DFT results

## Ti3Pb in Pm-3n
rMS-RPBEl results
remark: doubtful: it includes the strain energy of another functional's geometry
formation energy: -0.1 eV per atom

## Fe2ZnSi in P4/mmm
PBEsol results
formation energy: -0.3 eV per atom

## YSn in Cmcm
r2SCAN results
formation energy: -0.9 eV per atom

## Ta2NiRh in Pmm2, periodic 1/1 multilayer
PBEsol results
formation energy: -0.3 eV per atom

## Ti2Pd3Pt3 in R-3m, 1 + 1 superlattice
PET-OMAD-S (machine-learned potential) results
formation energy: -0.8 eV per atom

## Ti2Al2N in R-3m
PBEsol results
formation energy: -1.0 eV per atom

## Ta5Nb5Mn2 in Pmma, periodic 2/2 multilayer
PBEsol results
formation energy: 0.0 eV per atom

## Ti6TeS in C2/m, periodic 2/2 multilayer
r2SCAN+SOC results
formation energy: -0.6 eV per atom

## Ti4CdAu in Pmmn, periodic 2/2 multilayer
mBEEF results
remark: doubtful: it includes the strain energy of another functional's geometry
formation energy: -0.3 eV per atom

## GaSe, sheet
PET-MAD-S 1.6 (machine-learned potential) results
remark: doubtful: it includes the strain energy of another functional's geometry
formation energy: -0.7 eV per atom

## TiNbCo4 in Pmma, periodic 2/2 multilayer
r2SCAN results
remark: doubtful
formation energy: -0.2 eV per atom

## hexagonal lanthanum oxide
TPSS results
remark: doubtful: it includes the strain energy of another functional's geometry
formation energy: -3.5 eV per atom
measured: formation enthalpy -428.7 kcal/mol, or -3.718 eV/atom (hexagonal, 298.15 K)